formula & space group & theory & directionally averaged hole effective mass (harmonic mean) [m_e] \\
\hline
Na2PbS2 & #164 & WC & 0.948 \\